Computed values

ZrTiPd in P4/nmm was studied in r2SCAN, where its average DOS within approximately ±0.2 eV of the Fermi level equals 0.796 states/eV per atom, its unscreened plasma energy averaged over polarisation directions equals 4.052 eV, its intraband plasma frequency ωp (E ∥ ab) equals 4.338 eV, its unscreened plasma frequency along c equals 3.408 eV, its directionally averaged resistivity–mean free path product equals 12.77 10⁻¹⁶ Ω m² and its resistivity–mean free path product in the basal plane equals 11.71 10⁻¹⁶ Ω m².
Sc2S3 in R-3 (at 0.5 GPa) was studied in HSE06, where its computed direct gap Eg,dir equals 2.819 eV. As measured, Sc2S3 (Fddd) at ambient pressure has a band gap of 2.8 eV.
Ca2PdSe in R-3m was studied in PBEsol, where its GH equals 24.60 GPa, its E_Hill equals 63.21 GPa, its elastic tensor component C11 equals 78.71 GPa, its elastic tensor component C12 equals 27.94 GPa and its elastic tensor component C13 equals 37.11 GPa.
Ge in R3̄m was studied in LDA, where its computed energy band gap equals 0.00 eV.
ZrVBi in I4/mmm was studied in AM05, where its average DOS within approximately ±0.2 eV of the Fermi level equals 0.854 states/eV per atom, its spin polarization near EF equals -8.10 % and its highest spin moment of any atom equals 0.479 μB.
SnSiGe2 in P-4m2 (at 2 GPa) was studied in HSE06, where its computed energy band gap equals 0.71 eV.
Ca₄GeS₅ in I4 was studied in v2-sregTM, where its hole effective mass mh* harmonically averaged over directions equals 0.640 m0.
Within rVV10, V₂CdCl₆ in C2/m (remark: not the ground state) is found to have a CBM effective mass of 0.54 m0.
Na₂TaBiO₆ in R3 ((101̄0) biaxial strain, ε = -1.6%) was studied in r2SCAN, where its elastic strain energy equals 5.273 meV/atom and its mean in-plane stress σ∥ (positive = tensile) equals -4.292 GPa.
ordered Ba₀.₅Sr₁.₅Zn in P4mm (+2% [001] uniaxial strain) was studied in HSE06, where its volume equals 40.8 Å³ per atom.
Hg₃PbS₄ in P4̄3m was studied in HSE06, where its formation energy from the elements equals -0.25 eV atom⁻¹.
AuGeTe₄ in C2/m ((010) biaxial strain, ε = +2.4%) was studied in rev-vdW-DF2, where its average DOS within approximately ±0.2 eV of the Fermi level equals 0.568 states/eV per atom and its mean in-plane stress σ∥ (positive = tensile) equals 1.403 GPa.
ordered Ga₀.₂Al₀.₈P in I4̄ ((110) biaxial strain, ε = -0.5%) was studied in r2SCAN (remark: without LO-TO splitting), where its highest Γ-point phonon frequency equals 446 cm^-1.
BaMn₂Sn₂ in I4/mmm was studied in SCAN+rVV10, where its formation energy from the elements equals -0.46 eV atom⁻¹.
Within HSEsol, B2 NiAl in Pm-3m (+4.5% shear strain between [001] and [110]) is found to have an average DOS within approximately ±0.2 eV of the Fermi level of 0.293 states/eV per atom, an average electron speed at the Fermi level of 9.790 10⁵ m/s, an elastic strain energy of 9.266 meV/atom and a tangential stress of 5.784 GPa.
CaNiCN in P4/nmm was studied in r2SCAN, where its volume equals 11.0 Å³ per atom.